DFT results

[PBE] Li-Sc-Ta compound LiScTa (P6_3/mmc): volume per atom = 18.7 Å^3/atom